cubic perovskite rubidium germanium iodide; HSE06@PBE; calculated smallest valence-to-conduction band gap at the same k-point 1.130 eV